Computed values

compound & symmetry & system & method & remark & result & observed \\
\hline
tetragonal FrLiPo & P4/nmm, #129 & neutral hydrogen at an interstitial site (Hᵢ), supercell size: 24 atoms & optB86b-vdW & doubtful: the moment doesn't fit the electron count, so bands are partly filled on this k-mesh & calculated largest spacing between adjacent energy levels near the Fermi level 1.206 eV; calculated ε(lowest unoccupied) − ε(highest occupied) 0.000 eV & - \\
monoclinic Ge₆S₃Se₂Te & Cm, #8 & - & DFT (LDA) & - & calculated largest spacing between adjacent energy levels near the Fermi level 0.225 eV; calculated ε(lowest unoccupied) − ε(highest occupied) 0.225 eV & - \\
Na2SrSnI6 & R3 & - & DFT-PBEsol & - & calculated largest spacing between adjacent energy levels near the Fermi level 2.928 eV; calculated ε(lowest unoccupied) − ε(highest occupied) 2.928 eV & - \\
1T-HfS2 & P-3m1 & Ba substituting for Hf, 1 in 9 & DFT-HSE06 & - & calculated largest spacing between adjacent energy levels near the Fermi level 1.432 eV; calculated ε(lowest unoccupied) − ε(highest occupied) 0.568 eV; net spin magnetization integrated over the cell 1.994 Bohr magnetons; maximum atom-resolved spin moment 0.243 Bohr magnetons & undoped HfS2 (P-3m1): band gap 1.96 eV (indirect) \\
orthorhombic red lead & Pbam, #55 & - & ωB97X & - & calculated largest spacing between adjacent energy levels near the Fermi level 6.472 eV; calculated ε(lowest unoccupied) − ε(highest occupied) 6.472 eV & Pb3O4 (red lead, P42/mbc): band gap 2.14 eV \\
alpha-germanium telluride & R3m, #160 & - & DFT-HSE06 & - & calculated largest spacing between adjacent energy levels near the Fermi level 0.773 eV; calculated ε(lowest unoccupied) − ε(highest occupied) 0.773 eV & optical gap 0.8 eV (crystalline, approximate absorption edge, probably Burstein-shifted above the true gap) \\
orthorhombic BaCaZnSe₃ & Cmcm, #63 & barium-site strontium (Sr_Ba), 1 in every 6 substituted & DFT-PBEsol & - & calculated largest spacing between adjacent energy levels near the Fermi level 1.738 eV; calculated ε(lowest unoccupied) − ε(highest occupied) 1.738 eV & - \\
monoclinic H₄CoO₂Br₂ & C2/m, #12 & neutral krypton at an interstitial site (Krᵢ), supercell size: 27 atoms & DFT-HSE06 & doubtful & calculated largest spacing between adjacent energy levels near the Fermi level 3.631 eV & - \\